Simulation summary

compound	symmetry	case	theory	remark	result
Si	-	germanium–hydrogen complex (Ge_Si–Hᵢ), charge -1, C3v symmetry, local vibrational mode: the highest of 2, mainly a stretch of Si-H	HSE06 at r2SCAN's lattice	rough, as the stretch pulls hard on its neighbours	harmonic frequency calculated in the 64-atom host supercell with one k-point 1310 cm⁻¹
two-atom system of uncharged B and Co in free space	-	lowest electronic state found	scalar-relativistic r2SCAN	-	highest occupied molecular orbital energy at a separation of 0.1 Å -4.13 eV; highest occupied molecular orbital energy at a separation of 0.125 Å -4.08 eV; highest occupied molecular orbital energy at a separation of 0.15 Å -4.01 eV; highest occupied molecular orbital energy at a separation of 0.2 Å -3.82 eV; highest occupied molecular orbital energy at a separation of 0.25 Å -3.81 eV; highest occupied molecular orbital energy at a separation of 0.3 Å -3.81 eV
hydroxylated (111) face of MgO carrying 13.1 bridge-bonded OH groups per square nanometer, onto which 1.1 HF per square nanometer have been adsorbed	-	removal of one surface atom as H2O(g), 0.92 nm² cell	HSE06//r2SCAN+rVV10	not checked against measurements; a rebuilt layer, which a real surface needn't reach; an upper bound	E_removal (easiest site found, any ligands from the surface) 0.45 eV
gas-phase reaction SnH3(hmds) → SnH3 + hmds	-	hmds: bis(trimethylsilyl)amido	CCSD(T)//PBE0-D3(BJ)	not checked against measurements	enthalpy of bond dissociation at 298 K 343.8 kJ/mol
ZnCl adsorbed on the Mo (110) facet	-	-	rev-vdW-DF2	some starts fell apart, so it may be short-lived	d(Zn_ads–Mo_surf), shortest 2.63 Å; d(Cl_ads–Mo_surf), shortest 2.51 Å; intra-adsorbate Zn–Cl bond length 2.42 Å
amorphous 1:3:2 indium-gallium-zinc oxide	-	O atom (bonded to 2 Ga and 2 Zn at 1.89 to 2.25 Å), defect-free, quenched sample 4	r2SCAN with semicore states	such values missed their lab check; a learned potential made the glass	oxygen-17 quadrupolar coupling C_Q -2.40 MHz
free-standing Janus WSSe ML (2H) containing N at one Se site	-	-	HSE06 hybrid DFT	-	equilibrium charge state at midgap -1 e; highest thermodynamically stable charge state 0.00 e; lower end of the range of stable charges -1 e
amorphous MoO₃ with 4.1 OH/nm² (model of the native oxide on Mo)	-	tetrakis(dimethylamido)hafnium adsorbed on a full inhibitor layer of ethanol (bound by EtOH + OH* → C2H5O* + H2O; 3.4 per nm²), 1.46 nm² cell	transition-state theory on HSE06-D3(BJ)//r2SCAN+rVV10	not checked against measurements; one patch of a glass that a learned potential made; with estimated vibrations	Arrhenius Ea for molecular desorption at 250 °C 1.58 eV; lg(k_des/s⁻¹), molecular desorption, T = 150 °C 1.5; lg(k_des/s⁻¹), molecular desorption, T = 250 °C 5.2; lg(k_des/s⁻¹), molecular desorption, T = 350 °C 7.6
Hf₀.₅Zr₀.₅O₂ + 3.12 at.% Ca (cation basis), orthorhombic Pbca, antipolar, with 1.56% of O sites empty to balance the dopant charge	-	clamped to the polar phase's (001) plane at -1% biaxial strain, in its own lowest orientation, one quasi-random Zr16Hf15CaO63 cell	r2SCAN meta-GGA	not checked against measurements	shortest pseudocubic lattice parameter 5.005 Å; intermediate pseudocubic lattice constant 5.125 Å; max(apc, bpc, cpc) 5.216 Å
Si (Fd-3m) doped with 1.85 at.% substitutional Ga (9.2×10²⁰ cm⁻³)	-	periodic array of neutral dopants, at the undoped r2SCAN lattice, no spin-orbit coupling	LAK on r2SCAN geometries	not checked against measurements	εv − εF 0.283 eV; E_CBM − EF 1.304 eV
amorphous 2:1:1 indium-gallium-zinc oxide	-	O atom (bonded to 2 In and 1 Ga; 3.75 Å from the defect) at an O vacancy (charge 0; the missing O was bonded to 2 In and 1 Ga; nearest metals Ga at 1.6 Å, In at 1.7 Å, In at 2.2 Å, Zn at 3.8 Å and In at 3.9 Å)	HSE06 on r2SCAN geometries	such values missed their lab check; a learned potential made the glass	oxygen-17 quadrupolar coupling C_Q 5.30 MHz
gaseous SnH(vinyl)⁺	-	doublet, rearranged, cation of: hydrido(vinyl)tin	ωB97X-D3(BJ)	-	Hirshfeld partial charge on tin 0.73 e; Hirshfeld spin on Sn 0.71
gaseous ZrF4(thf)	-	name: tetrafluoro(tetrahydrofuran)zirconium	PBE0-D3(BJ)//ωB97X-D3(BJ)	not checked against measurements; the ion is at best metastable; a dipole-bound anion wouldn't show in this basis	AEA -0.16 eV
aminated monoclinic HfO2(001), with 3.8 bridging NH2 and 3.8 bridging OH per nm²	-	reaction SiMe3(NMe2) → SiMe3* + NMe2* (SiMe3(NMe2) = (dimethylamino)trimethylsilane), 1.06 nm² cell, gas at 10 Pa	transition-state theory on rev-vdW-DF2//r2SCAN+rVV10	this method missed its lab check on sticking probabilities; the slab has a lower form; with estimated vibrations	log10 of the rate constant from the adsorbed state in s⁻¹ at 250 °C 0.2
CH₃C(CH)N* dissociation to CH₃C(C)N* + H* on the NiAl(110) surface exposing both Al and Ni	-	-	harmonic transition-state theory on r2SCAN+rVV10//rev-vdW-DF2	the same calculation in rev-vdW-DF2 missed its lab check on barriers	log10(k1/s⁻¹), forward step, T = 200 °C 3.6; log10(k1/s⁻¹), forward step, T = 300 °C 5.3; log10(k1/s⁻¹), forward step, T = 400 °C 6.5; base-10 logarithm of the per-site reverse rate constant in s⁻¹ at 300 °C and unit coverages 7.9
SiH₃Cl on Si-terminated NbSi₂(10-12)	-	-	optB88-vdW//rev-vdW-DF2	the same calculation in rev-vdW-DF2 missed its lab check on binding energies; some starts fell apart, so it may be short-lived	Gibbs adsorption energy within the harmonic approximation at 200 °C and 10 Pa 0.37 eV; Gibbs adsorption energy within the harmonic approximation at 300 °C and 10 Pa 0.62 eV; Gibbs adsorption energy within the harmonic approximation at 400 °C and 10 Pa 0.87 eV
AlB2-type TaB₂	-	r2SCAN structure	LAK	-	specific Sharvin conductance, (0001) plane 1.35 ×10¹⁵ S/m²; specific Sharvin conductance, (10-10) plane 1.29 ×10¹⁵ S/m²; specific Sharvin conductance, (11-20) plane 1.31 ×10¹⁵ S/m²; specific Sharvin conductance, (10-11) plane 1.31 ×10¹⁵ S/m²
alpha-Al₂O₃	R-3c	chromium on the aluminum site (Cr_Al), net spin 4 μB at charge -1 and 5 μB at charge -2	HISS	this method missed its lab check	charge-state transition level (1-/2-) referenced to the VBM 8.55 eV; charge-state transition level (1-/2-) under the CBM 0.90 eV
an isolated pair of neutral Al and Co atoms	-	lowest electronic state found, spin-unrestricted	scalar-relativistic CCSD(T)	unlike r2SCAN's	Nα − Nβ at R = 1 Å 2; Nα − Nβ at R = 1.4 Å 0.00
amorphous 3:1:1 indium-gallium-zinc oxide	-	O atom (bonded to 3 In and 1 Ga; 2.95 Å from the defect) at interstitial H (charge -1; as H on metal; nearest metals In at 1.8 Å, In at 2.2 Å, Ga at 2.6 Å, In at 2.8 Å and In at 3.4 Å)	HSE06 on r2SCAN geometries	such values missed their lab check; a learned potential made the glass; usually not the lowest form at this charge; includes a lasting rearrangement of the glass	oxygen-17 quadrupolar coupling C_Q 3.55 MHz
gas-phase dissociative ionization e⁻ + TiCl4(SMe2) → TiCl4 + Me2S⁺ + 2 e⁻	-	-	r2SCAN-D4//ωB97X-D3(BJ)	not checked against measurements	thermochemical onset at 0 K 8.90 eV
ScNi4As2	P42/mnm	r2SCAN structure	r2SCAN + Boltzmann transport with a constant relaxation time	this method missed its lab check on Hall coefficients for a constant mean free path; the mean Hall coefficient's sign depends on the scattering that is assumed; so anisotropic that a polycrystal's value can lie far from the mean	ordinary low-field Hall coefficient RH for B ∥ a at 295 K (negative for electrons) 0.527 ×10⁻¹⁰ m³/C; ordinary Hall resistivity per unit field ρH/B at 295 K for weak B along c (negative for electron-like conduction) 4.44 ×10⁻¹⁰ m³/C; ordinary RH at 295 K (low-field limit, directional average, negative if electron-like) 1.83 ×10⁻¹⁰ m³/C
C in place of one Al atom 4.1 Å below the Al/Co-terminated CoAl(110) surface	-	C relaxes off the site	RPBE on rescaled rev-vdW-DF2 geometries	the same calculation in rev-vdW-DF2 missed its lab check on pure metals	substitutional defect formation energy (μ_C from gaseous CH₄ minus 2 H₂, μ_Al from bulk solid Al) 5.16 eV
gaseous CH3CH2SSiH2OSiH2OSiH2OH	-	-	ωB97X-D3(BJ)	-	net dipole moment 2.44 D